Calculated properties

[DFT-PBEsol] Y2Pt3CuAl2 (P3m1): lowest optical phonon at the zone centre (negative if imaginary) = 69.29 cm⁻¹, resistivity from phonons at 300 K (in the basal plane) = 17.21 μΩ cm, resistivity from phonons at 300 K (along c) = 43.05 μΩ cm, electron-phonon coupling constant λ = 0.379, electrons' mean free path at 300 K = 7.210 nm
[DFT-r2SCAN] RuSrTeO6 (#149), 10 GPa: lowest optical phonon at the zone centre (negative if imaginary) = 122.3 cm⁻¹
[DFT-PBEsol] ordered Mg0.25Zn0.75S (#115), lattice parameters set to CdZn3S4 values: lowest optical phonon at the zone centre (negative if imaginary) = 70.78 cm⁻¹, mean electronic relative permittivity = 5.548, long-wavelength refractive index (mean over directions) = 2.355, birefringence (extraordinary less ordinary index) = -0.026
[PET-OMat-S (machine-learned potential)] PdCuAs (#216): lowest optical phonon at the zone centre (negative if imaginary) = 122.6 cm⁻¹